Computed values

r²SCAN+rVV10//rev-vdW-DF2 gives the bond-breaking step that turns adsorbed Al(C2H5)Cl into adsorbed Al(C2H5) plus chlorine adatom on Al/Co-terminated CoAl(110) (remark: this method puts whole depositions too far uphill; the slab's lower magnetic state isn't used) a reaction energy (each species adsorbed separately) of -0.30 eV.
ωB97M-V//ωB97X-D3(BJ) predicts that the gas-phase dissociative ionization e⁻ + NH2I → NH2⁺ + I + 2 e⁻ (remark: not checked against measurements) has a thermochemical threshold energy at 0 K of 12.87 eV.
HSE06 on r²SCAN geometries predicts that an In atom (neighbours O at 2.07, 2.11, 2.11, 2.14 and 2.44 Å; nearest metal Zn at 2.93 Å; 4.7 Å from the defect) at an O vacancy (charge +1; the missing O was bonded to 2 In and 1 Zn; nearest metals Zn at 1.8 Å, In at 2.2 Å, In at 2.3 Å, Zn at 3.2 Å and Zn at 3.3 Å) in a-In-Zn-O (cation ratio In:Zn = 1:3) (remark: a learned potential made the glass; it may ionize in a larger cell; this form is never the stable one in HSE06) has a net s spin on the atom (in its PAW sphere) of 0.007 electrons, a net p spin on the atom (in its PAW sphere) of 0.004 electrons and a net d spin on the atom (in its PAW sphere) of 0.000 electrons.
r²SCAN+rVV10//rev-vdW-DF2 predicts that the reaction Al(N(CH3)2)3* → Al(N(CH3)2)2* + N(CH3)2* on Al-terminated Al3Ta(110) (remark: this method puts whole depositions too far uphill) has a reaction energy (each species adsorbed separately) of -0.01 eV.
PBE0-D3(BJ)/SMD//B3LYP-D4 predicts that the aqueous reaction H2O2 + [In(OH)3(NH2)]⁻ → NH3 + [In(OH)3(OOH)]⁻ (undissociated molecules at 1 mol/L in pure water, no explicit solvent) (remark: checked against only a few measurements) has a Gibbs energy of reaction at 25 °C of -42.3 kJ/mol.
r²SCAN+rVV10//rev-vdW-DF2 gives an overlayer of NH2 on Al-terminated Al3Ti(110) (1.4 nm² cell) (remark: not checked against measurements) a mean formation energy per adsorbate (0.7 per nm², against NH3(g) and H2(g)) of -1.14 eV, a mean formation energy per adsorbate (2.9 per nm², against NH3(g) and H2(g)) of -1.09 eV, a mean formation energy per adsorbate (4.3 per nm², against NH3(g) and H2(g)) of -0.97 eV and a mean formation energy per adsorbate (5.7 per nm², against NH3(g) and H2(g)) of -0.89 eV.
PBE0-D3(BJ)//ωB97X-D3(BJ) gives the insertion channel of the gas-phase SiH2 + HfI4 reaction leading to Hf(SiH2I)I3 (remark: the same calculation in ωB97M-V missed its lab check on transition metals' reaction enthalpies; the bond is only partly broken in the product) a reaction enthalpy at 298 K of -166.9 kJ/mol.
ωB97M-V/SMD//B3LYP-D4 gives Si–Ge bond cleavage in SiF3-GeH3 (a cluster model of SiGe) by HF in aqueous solution (3 further explicit waters, etchant at 1 mol/L, associative path) (remark: this method missed its lab check; the change with temperature is unreliable; a lower path may exist; ωB97M-V's barriers for Ge and SiGe are far above those from measured etch rates) a Gibbs energy barrier at 80 °C (largest rise from the reactants or any minimum reached first) of 96.4 kJ/mol and a log10 of the Eyring rate per bond in s⁻¹ (80 °C, 1 mol/L of etchant) of -1.4.
r²SCAN+rVV10 gives I-covered Al(110) at a coverage of 4.4 I atoms/nm², starting from the clean surface (0.90 nm² cell) a number of broken back bonds in the cell of 0.0.
r²SCAN + SOC + Boltzmann transport with a constant mean free path predicts that rutile-type tantalum dioxide (r2SCAN structure) (remark: the same calculation in r2SCAN missed its lab check; the lattice has imaginary phonons at 295 K in one or more functionals; so anisotropic that a polycrystal's value can lie far from the mean) has an apparent carrier density from the size of the mean Hall coefficient at 295 K of 2.38 ×10²² cm⁻³ and a Hall mobility at 295 K per nm of mean free path of 2.10 cm²/(V s).
HSE06 gives B_Si in 3C-silicon carbide (3C polytype, charge 0, spin 1/2, about C3v symmetry, nucleus: Si with 4 C at 1.89 Å, 3.47 Å from the atom with the most spin, mean of 3 alike) a net spin on the atom (in its Voronoi cell) of -0.001 electrons and a net p spin on the atom (in its PAW sphere) of -0.001 electrons.
ωB97M-V//ωB97X-D3(BJ) predicts that gas-phase elimination of atomic bromine from MoO2Br⁺ yielding MoO2⁺ (remark: not checked against measurements) has a dissociation energy at 0 K of 3.14 eV.
r²SCAN-D4//ωB97X-D3(BJ) gives the gas-phase dissociative electron attachment e⁻ + Zn(SH)2 → Zn(SH) + SH⁻ (remark: not checked against measurements) a thermochemical threshold energy at 0 K of 1.31 eV.
RPBE predicts that V_O near the interface of SiO2 on Si0.75Ge0.25(001), Si0.75Ge0.25 lattice-matched in plane to Si (0.9 Å into the Si0.75Ge0.25 from interface 1, total charge 0, reaction: Si-Si + H2 → Si-H + H-Si) (remark: one path at one site in one model; not checked against measurements) has a reverse barrier of 1.76 eV.
PBEsol predicts that the band of the torsion of OH bonded to Si (one mode per cell) at the reacting site after the step O-H* + HfBr4 → O-HfBr3* + HBr on hydroxylated α-cristobalite SiO2(101) (single silanols, 4.9 OH/nm²) (1.6 nm² cell) (remark: such values missed their lab check in r2SCAN+rVV10; the product may have lower forms) has a harmonic wavenumber of 512 cm-1.
HSE06 (relaxed in HSE06) + transition-state theory with r²SCAN prefactors predicts that amorphous In-Zn-O (In:Zn = 1:2) containing one interstitial H2 molecule (mean over sites beside voids) (remark: a learned potential made the glass; not checked against measurements) has a log10 of the lowest-barrier hop's rate per second (charge 0, H2 moves to another place, at 100 °C) of -3.0, a log10 of the lowest-barrier hop's rate per second (charge 0, H2 moves to another place, at 250 °C) of 1.4 and a log10 of the lowest-barrier hop's rate per second (charge 0, H2 moves to another place, at 400 °C) of 3.9.
LDA predicts that a (001) rs-SrO/rs-BaO SL (2 and 2 cation planes in turn, stress-free, space group P4/nmm, pseudocubic axes a ≤ b) (remark: the same calculation in PBEsol on the r2SCAN+rVV10 structure missed its lab check) has an optical permittivity along a of 4.17, an optical permittivity along b of 4.17 and an optical permittivity along c of 4.10.
TASK on r²SCAN geometries predicts that InAs (F-43m) with 6.25% of the In atoms replaced by Cd (1.1×10²¹ cm⁻³) (periodic array of neutral dopants, at the undoped r2SCAN+rVV10 lattice, no spin-orbit coupling) (remark: not checked against measurements) has a Fermi level below the valence band edge (undoped host with as many holes in rigid bands) of 0.292 eV and a density of states at the Fermi level (undoped host with as many holes in rigid bands) of 6.1e+21 per eV per cm³.
RPBE predicts that an adsorbed Ni 6-mer on O-modified Ru(0001) (2×2 adlayer, θ = 1/4, hcp threefold sites) (unreacted with the surface) (remark: the same calculation in r2SCAN+rVV10 missed its lab check; a larger cell may hold a lower, longer shape; rests on an intact structure that is metastable against reacting with the surface) has an energy of the heaped or upright form less the flat-lying form of 0.55 eV.
HSE06 on r²SCAN geometries predicts that a Ga atom (neighbours O at 1.84, 1.87, 1.88 and 1.90 Å; nearest metal Zn at 3.21 Å; 4.65 Å from the defect) at an O vacancy (charge +1; the missing O was bonded to 1 In, 1 Ga and 1 Zn; nearest metals Ga at 1.9 Å, In at 2.1 Å, Zn at 2.7 Å, Zn at 2.8 Å and Zn at 3.4 Å) in amorphous InGaZnO4 of low density (5.53 g/cm³) (remark: a learned potential made the glass; it may ionize in a larger cell; this form is never the stable one in HSE06) has a net s spin on the atom (in its PAW sphere) of 0.004 electrons, a net p spin on the atom (in its PAW sphere) of 0.003 electrons and a net d spin on the atom (in its PAW sphere) of 0.001 electrons.
ωB97M-V//r²SCAN+rVV10 gives the reaction OH* + Hhfac → hfac* + H2O (Hhfac = hexafluoroacetylacetone (enol)) on a-HfO2 with an OH site density of 6.7 sites/nm² (1.19 nm² cell) (remark: r2SCAN+rVV10 missed its lab check on barriers; one patch of a glass that a learned potential made) a transition-state energy (relative to the separated reactants) of -1.45 eV and a largest barrier from a minimum on the path itself of 0.11 eV.
r²SCAN on r²SCAN+rVV10 geometries gives one Cl2 molecule in amorphous SiOCN with 11% H (modelled as Si40O40N18C10H14) (at one cell's lowest site, centred 2.9 Å from the nearest atom of the undisturbed glass, closest contact Cl to N 2.62 Å) (remark: not checked against measurements; the glass is a bond-switching model; for the intact gas, which may also react with the glass) a solution energy (from the free gas, negative if bound) of -0.36 eV.
LAK on r²SCAN geometries predicts that an O atom (bonded to 1 In, 2 Ga and 1 Zn; 2.80 Å from the defect) at an O vacancy holding two H (charge +2; as one H on metal and a hydroxyl; the missing O was bonded to 1 Ga and 3 Zn; nearest metals Ga at 1.7 Å, Zn at 2.1 Å, Zn at 2.2 Å, Zn at 2.7 Å and Ga at 3.0 Å) in amorphous In-Ga-Zn-O (In:Ga:Zn = 1:3:2) (remark: such values missed their lab check; a learned potential made the glass; includes a lasting rearrangement of the glass) has a quadrupole coupling C_Q of ¹⁷O of 2.36 MHz.
r²SCAN predicts that GaN (P63mc) with Sn on 2.78% of the Ga sites (1.2×10²¹ cm⁻³) (periodic array of neutral dopants, at the undoped r2SCAN lattice, site symmetry 3m) (remark: not checked against measurements) has a mean nearest-neighbor distance of Sn of 2.059 Å, a shortest nearest-neighbor distance of Sn of 2.055 Å, a longest nearest-neighbor distance of Sn of 2.071 Å, a displacement of Sn from the lattice site of 0.00 Å and a mean nearest-neighbor distance of the replaced atom in the undoped host of 1.948 Å.
PBEsol predicts that Ga segregated to a substitutional site at the Σ5 (310)[001] STGB in fcc Ag (one Ga atom per 0.27 nm² of boundary, pulled along its normal at 0 K with the lateral lattice held, 40-site bicrystal 4.1 Å across at its narrowest with boundaries 13 Å apart) (remark: not checked against measurements; usually a few % past an instability) has an ideal tensile strength (the highest normal stress) of 11.4 GPa.
scalar-relativistic r²SCAN gives an isolated neutral Tc–Cd atom pair (lowest electronic state found) an energy of the next electron configuration found above the lowest (0.4 Å apart) of 0.08 eV, an energy of the next electron configuration found above the lowest (0.45 Å apart) of 0.53 eV, an energy of the next electron configuration found above the lowest (0.5 Å apart) of 0.43 eV, an energy of the next electron configuration found above the lowest (0.6 Å apart) of 0.59 eV, an energy of the next electron configuration found above the lowest (0.7 Å apart) of 0.13 eV and an energy of the next electron configuration found above the lowest (0.8 Å apart) of 0.13 eV.
r²SCAN+rVV10//rev-vdW-DF2 predicts that MoO2(HCl)(NH2) adsorbed on Mo/N-terminated β-Mo2N(001) (remark: the same calculation in rev-vdW-DF2 missed its lab check; a bond is so stretched that an adsorbate may be little more than its pieces; some starts fell apart, so it may be short-lived) has a formation energy (against Mo(s), HCl(g), NH3(g), H2O(g) and H2(g)) of -3.58 eV.
PBEsol gives N solute at the Σ17 (530)[001] symmetrical tilt GB in bcc Mo (one solute atom per 0.87 nm²) (remark: only its sign in r2SCAN was checked against measurements) a Rice-Wang change in the work of separation per solute atom (negative if embrittling) (solute at its most stable site on either fracture surface) of -0.81 eV.
r²SCAN-D4//ωB97X-D3(BJ) gives dissociative ionization of gaseous OsBr by electron impact to form Os⁺ + Br + 2 e⁻ (remark: not checked against measurements; includes a large, rough spin-orbit shift) a thermochemical threshold energy at 0 K of 11.64 eV.
r²SCAN + SOC + Boltzmann transport with a constant mean free path gives InPt2Ca2 in C2/c, No. 15 (r2SCAN structure, axes b < c < a) (remark: not checked against measurements) a transverse orbital magnetoresistance Δρ/ρ (averaged over three axes, with field times mean free path at 100 T nm) of 2.5 %, a transverse orbital magnetoresistance Δρ/ρ (averaged over three axes, with field times mean free path at 1000 T nm) of 54 %, a longitudinal orbital magnetoresistance Δρ/ρ (averaged over three axes, with field times mean free path at 100 T nm) of 1.2 % and a longitudinal orbital magnetoresistance Δρ/ρ (averaged over three axes, with field times mean free path at 1000 T nm) of 28 %.
rev-vdW-DF2 on r²SCAN+rVV10 geometries gives the reaction Si-CH3 + HF → Si-F + CH4 of one molecule with one Si-CH3 bond in amorphous carbon-doped silicon oxide (SiCOH) with a methyl/Si molar ratio of one third (represented by Si30C10O55H30) (lowest found in a search over such bonds) (remark: barely checked against measurements; the glass is a bond-switching model; probably about 0.2 eV too low, to judge by coupled cluster on molecules) a transition-state energy (relative to the free gas and the empty glass) of 1.27 eV.
harmonic transition-state theory on r²SCAN+rVV10//rev-vdW-DF2 gives the reaction Rh(acac)(cod)* → Rh(acac)* + cod* on Rh(111) precovered with 3.8 NH per nm² (1.57 nm² cell, acac: acetylacetonate, cod: 1,5-cyclooctadiene) (remark: the same calculation in rev-vdW-DF2 missed its lab check on clean surfaces' barriers; DFT didn't follow the whole path; the slab's lower magnetic state isn't used; may be too fast, as any rise to the separated fragments isn't counted) a log10 of the forward rate constant in s⁻¹ (200 °C) of -9.9, a log10 of the forward rate constant in s⁻¹ (300 °C) of -5.6, a log10 of the forward rate constant in s⁻¹ (400 °C) of -2.6 and a log10 of the reaction probability per collision from the gas (300 °C, if the layer doesn't block it) of -3.1.